amorphous InGaZnO4 of low density (5.53 g/cm³), O atom (bonded to 2 In and 1 Ga; 2.58 Å from the defect) at interstitial H (charge -1; as a hydroxyl; nearest metals Ga at 2.3 Å, Zn at 2.6 Å, In at 2.8 Å, In at 2.8 Å and Zn at 2.9 Å)
functional: DFT (r2SCAN)
remark: such values missed their lab check; a learned potential made the glass; it may ionize in a larger cell; metals trap two of the electrons, and in HSE06 such forms are almost never as stable as charge +1; includes a lasting rearrangement of the glass
¹⁷O quadrupolar coupling constant C_Q: 5.82 MHz
η_Q: 0.51